- Ca3Ba2Si2N6 [#15]: r2SCAN meta-GGA net magnetic moment μ 0.00 Bohr magnetons per atom
- K2Ba3Hf2O5ClF5 [P4/nmm]: r2SCAN+rVV10 conduction-band effective mass 0.55 mₑ
- tetragonal davemaoite (monocalcium silicate): HSE06 hybrid DFT calculated minimum vertical gap between the valence and conduction bands 5.98 eV
- Ni2CaSi2 [#139]: r2SCAN meta-GGA net magnetic moment μ 0.00 Bohr magnetons per atom
- CoFe3Sc2 [#63], (112) slab: r2SCAN meta-GGA specific surface energy 2.16 J m⁻²
- Fe2MnB [#62], (110) slab: RPBE DFT-RPBE adsorption energy E_ad of molecularly adsorbed N2 -0.57 eV
- Hf5Y4N10 [#12], (510) slab: r2SCAN meta-GGA vacuum work function 2.01 eV
- Mg2ReN3 [C2/m]: r2SCAN meta-GGA ρ_calc 7.73 g cm⁻³, atomisation energy per atom 4.90 eV atom⁻¹, total density of states (TDOS) at E_F 0.34 per eV per atom
- ZnSiS3 [C2/m]: HSE06 hybrid DFT calculated minimum vertical gap between the valence and conduction bands 3.84 eV, ρ_calc 2.66 g cm⁻³, E_hull (compound itself excluded from the hull) 69 meV per atom
- KGaPo2 [I4/mcm]: r2SCAN meta-GGA net magnetic moment μ 0.00 Bohr magnetons per atom
- ThSiC2 [#14]: HSE06 hybrid DFT calculated E_gap 1.52 eV
- VAuO4 [#11]: r2SCAN+rVV10 cell volume per atom 14.0 A^3/atom
- Sn2Zn7Na2As8 [#137]: r2SCAN+rVV10 G 32 GPa, tensile modulus 80 GPa
- Rb2TiF6 [P-3m1]: r2SCAN+U+rVV10 ρ_calc 3.96 g cm⁻³, E_hull (compound itself excluded from the hull) -62 meV per atom; vs observed: density = 3.6 g/cm³
- Mn4GeAs3 [#221]: r2SCAN meta-GGA ΔH_f -0.29 eV atom⁻¹
- Heusler GaTaRu2 [#225]: r2SCANh calculated minimum vertical gap between the valence and conduction bands 0.69 eV, ρ_calc 13.03 g cm⁻³, E_hull (compound itself excluded from the hull) -199 meV per atom
- PdIr2Mn [#129]: r2SCAN meta-GGA cell volume per atom 14.3 A^3/atom
- TcTa7La4Rb4O28 [#8], (001) slab: r2SCAN meta-GGA specific surface energy 0.26 J m⁻²
- PrHSe [#194]: HSE06 hybrid DFT (remark: 4f levels left out) calculated minimum vertical gap between the valence and conduction bands 2.70 eV
- CoCaSi2 [#166], (10-17) slab: r2SCAN meta-GGA specific surface energy 1.24 J m⁻²
- Mn5As4 [P-43m]: r2SCAN meta-GGA cell volume per atom 17.9 A^3/atom
- Sn2SbTe [#129]: r2SCAN+rVV10 G 28 GPa, tensile modulus 71 GPa
- Ba4AcIn2SnO10 [P4/mmm]: DFT (PBEsol) ΔH_f -2.37 eV atom⁻¹
- Re2O7 [P21/m], (001) surface: r2SCAN meta-GGA specific surface energy 0.07 J m⁻²